{"compound": "P4/mmm CoPt(100) on P42/nmc HfO2(100)", "method": "r2SCAN+rVV10", "shortest film–substrate distance [Å]": 1.94, "interface dipole [eV]": 1.03}
{"compound": "AlTi₄N₃ (0001)/La₂O₂Te (101) interface", "method": "r2SCAN+rVV10", "shortest film–substrate distance [Å]": 2.06, "interface dipole [eV]": 3.85}